Computed values

DFT (LDA) gives CoNb2Se6 (C2/m) (remark: doubtful: it includes the strain energy of another functional's geometry) a formation energy of -0.63 eV per atom.